- indium aluminum nitride In2AlN3 [I-4m2], (100) facet, 6.7 Å slab: PET-MAD-S 1.6 (machine-learned potential) γ_surf 1.69 J/m2
- zirconium molybdenum silicide ZrMoSi [Pnma], (001) facet, 4.1 Å slab: DFT-PBEsol γ_surf 2.64 J/m2
- magnesium scandium germanide MgSc2Ge2 [P4/mbm], (101) facet, 12.0 Å slab: r2SCAN+D3(BJ)-ATM γ_surf 1.77 J/m2
- PbRuTeO6 [P312], (11-20) surface, 10.5 Å film: DFT-PBEsol γ_surf 0.55 J/m2
- hafnium palladium antimonide HfPdSb [Pnma], (010) facet, 8.7 Å slab: DFT-HSE06 (remark: doubtful: it includes the strain energy of another functional's geometry) γ_surf 1.25 J/m2
- zirconium platinum germanide Zr2PtGe2 [P4/mbm], (100) facet, 6.5 Å slab: DFT-PBEsol γ_surf 1.77 J/m2
- Cu-Sn compound Cu3Sn [P6_3/mmc], (11-20) facet, 5.5 Å slab: DFT-PBEsol γ_surf 1.07 J/m2
- BaCa2Au2 [I4/mmm], (100) surface, 4.8 Å film: r2SCAN+SOC (remark: doubtful: it includes the strain energy of another functional's geometry) γ_surf 0.47 J/m2
- Nb-Rh-Ni compound NbRhNi [Amm2], (100) facet, 17.3 Å slab: MS0 (remark: doubtful: it includes the strain energy of another functional's geometry) γ_surf 2.54 J/m2
- titanium molybdenum silicide TiMoSi [Pnma], (001) facet, 12.0 Å slab: DFT-PBEsol γ_surf 2.63 J/m2
- zirconium tin oxide ZrSnO4 [I-4m2], (100) facet, 7.9 Å slab: DFT-PBEsol γ_surf 1.00 J/m2
- strontium magnesium oxide SrMg2O3 [Immm], (100) facet, 8.3 Å slab: HISS+SOC (remark: doubtful: it includes the strain energy of another functional's geometry) γ_surf 1.58 J/m2
- Sr-Ni compound Sr2Ni3 [Cmce], (110) facet, 6.7 Å slab: HSE12 (remark: doubtful: it includes the strain energy of another functional's geometry) γ_surf 0.88 J/m2
- Sc2CuGe2 [C2/m], (010) surface, 8.1 Å film: DFT-PBEsol γ_surf 1.76 J/m2
- Ta-Fe-Rh-Zn compound TaFeRhZn [F-43m], (110) facet, 6.4 Å slab: DFT-PBEsol (remark: doubtful) γ_surf 2.54 J/m2
- BPSe4 (100) [I-4], 8.4 Å slab: r2SCAN+rVV10 (remark: doubtful: it includes the strain energy of another functional's geometry) γ_surf 0.66 J/m2
- Y-Rh-In compound Y3Rh2In [P4/mmm], (110) facet, 9.5 Å slab: DFT (LDA) (remark: doubtful: it includes the strain energy of another functional's geometry) γ_surf 1.30 J/m2
- Au-Cu compound AuCu4 [I4/mmm], (110) facet, 3.8 Å slab: DFT-HSE06 (remark: doubtful: it includes the strain energy of another functional's geometry) γ_surf 1.23 J/m2; vs lab value: Cu0.8Au0.2 (alloy): mean surface energy = 1.16 J/m² (1123 K)
- barium magnesium aluminum silicide BaMgAl2Si [Imm2], (010) facet, 9.2 Å slab: PET-OMAD-S (machine-learned potential) γ_surf 0.81 J/m2
- mercury thallium chloride HgTlCl [P4/nmm], (100) facet, 4.4 Å slab: DFT-r2SCAN γ_surf 0.17 J/m2
- Zr5Cu2Al [I4/mmm], (100) surface, 8.6 Å film: HSEsol (remark: doubtful: it includes the strain energy of another functional's geometry) γ_surf 1.81 J/m2
- Cu2O [P43212], (101) surface, 7.0 Å film: vdW-DF2 (remark: doubtful: it includes the strain energy of another functional's geometry) γ_surf 0.43 J/m2
- Zr-Au-Ga compound ZrAuGa [P-6m2], (11-20) facet, 6.5 Å slab: PET-MAD-S 1.6 (machine-learned potential) γ_surf 1.80 J/m2
- Au-Sn-Bi compound Au3SnBi3 [R-3], (0001) facet, 11.3 Å slab: MS-B86bl (remark: doubtful: it includes the strain energy of another functional's geometry) γ_surf 0.25 J/m2